When neutral V_Ni (8-fold site) in Sc2Ni3Sn2 (R3m) (28-atom host supercell) is calculated with r²SCAN, the largest shift of a host atom is 0.120 Å. We ran r²SCAN on a neutral Li interstitial in TiBiAl2O6 (R3) (40-atom cell) and found that its largest shift of a host atom is 0.272 Å. When neutral C_i in ZrPd2 (I4/mmm) (27-atom host supercell) is calculated with r²SCAN, the largest shift of a host atom is 0.339 Å. When neutral B_i in CaYIr4 (F-43m) (24-atom host supercell) is calculated with r²SCAN, the largest shift of a host atom is 0.493 Å.